{"compound": "VAu2", "space_group": "Cmcm, #63", "method": "HSE06", "energy of formation [eV per atom]": -0.30}
{"compound": "Sc4IrPd3", "space_group": "P4/mmm, #123", "method": "PBEsol", "energy of formation [eV per atom]": -0.93}